Simulation summary

Crystal & System & Functional & Remark & Result \\
\hline
wurtzite GaN containing 25 at.% gadolinium relative to total cations & zero stress, single Ga$_{36}$Gd$_{12}$N$_{48}$ SQS, lowest-energy unconstrained switching path found, 48 f.u. reversed & r2SCAN+rVV10 & not checked against measurements & switching barrier 88.8 meV per formula unit \\
wurtzite GaN containing 16.7 at.% gadolinium relative to total cations & Ga$_{40}$Gd$_8$N$_{48}$ SQS (one configuration), (0001) film strained biaxially by 0%, homogeneous +P to -P or reverse switching through the layered hexagonal structure & HSE06 on r2SCAN+rVV10 geometries & not checked against measurements & switching barrier 458.5 meV per formula unit \\
polar Pca2₁ HfO$_2$ containing Bi on 12.5% of cation sites together with compensating O-site vacancies on 3.12% of O sites & at zero stress, one Hf$_{28}$Bi$_4$O$_{62}$ SQS realization, spatially uniform switching, roles of polar and spacer layers exchanged & PBEsol & not checked against measurements & switching barrier 37.5 meV per formula unit; energy of the reversed state relative to the start, with the dopants left in place 23.2 meV per formula unit; spontaneous polarization (half the charge switched along c) 40.8 μC/cm² \\
polar orthorhombic (Pca2_1) ZrO$_2$, Gd on 6.25% of cation sites, Ce on 3.12% of cation sites, compensating O vacancies on 1.56% of O sites & σ = 0, Zr$_{29}$Gd$_2$CeO$_{63}$ SQS (one configuration), homogeneous P reversal through P4_2/nmc & LDA & not checked against measurements & switching barrier 26.1 meV per formula unit; energy of the reversed state relative to the start, with the dopants left in place 23.7 meV per formula unit; spontaneous polarization (half the charge switched along c) 44.5 μC/cm² \\